First-principles data

We ran HSE06-D3(BJ)//r2SCAN+rVV10 on an inhibitor layer of p-toluidine (bound by toluidine + OH* → C7H8N* + H2O) on a-SiO₂ with a surface OH coverage of 4.1 per nm² (1.45 nm² periodic slab model) (remark: r2SCAN+rVV10 missed its lab check on layers' densities and losses; one patch of a glass that a learned potential made; the full layer is unfavourable at 200 °C and 100 Pa; the slab has a lower form; this layer may not form) and found that its saturation uptake per unit area, until sites run out or further molecules gain over 0.5 eV less than the first is 3.4 molecules per nm². When an inhibitor layer of methanesulfonic acid (bound by MeSO3H → CH3SO3* + ½ H2) on clean (110) surface of molybdenum (1.54 nm² periodic slab model) is calculated with optB88-vdW//r2SCAN+rVV10 (remark: r2SCAN+rVV10 missed its lab check on layers' densities and losses), the saturation uptake per unit area, until sites run out or further molecules gain over 2.0 eV less than the first is 5.9 molecules per nm².